Formula; Space group; Case; Functional; Result; measured
Ca2MnN3; Immm; -; r2SCAN+rVV10; formation energy from the elements -0.7 eV per atom; -
CoSbSe; P213; no spin; r²SCAN; "ρ 7.96 g/cc; cohesive energy of the solid 3.54 eV per atom"; CoSbSe (marcasite type, Pnnm): density = 7.68 g/cm³ (298 K, X-ray density)